AlIrRuTi (F-43m), (110) slab, 6.4 Å thin film by DFT-PBEsol → surface energy 2.80 J/m2